Y5RhZn4 in P4/mmm | r2SCAN | interband ε$_{2}$ at 3 eV 12 | interband ε$_{2}$ at 5 eV 6.9